Simulation summary

We ran PBEsol on MnFe2Ni3 intermetallic (space group P4/mmm) ((001) biaxial strain, ε = -1%) and found that its magnetization M is 1.26 Bohr magnetons per atom. When SnSi3C4 (space group P-43m) (+0.8% uniaxial strain along [111]) is calculated with r2SCAN, the frequency of the lowest Γ-point optical mode (negative values denote imaginary frequencies) is 227.6 cm^-1, the average electronic part of the relative permittivity is 7.359 and the static refractive index n(0) averaged over directions is 2.713. When Li2TeO3 (lithium tellurite) (space group C2/c) ((001) biaxial strain, ε = -3.6%) is calculated with PBE+D3(BJ), the CBM effective mass is 1.27 m₀. We ran r2SCAN on CsScBr2Cl (space group P4/mmm) and found that its computed band gap Eg is 0.00 eV.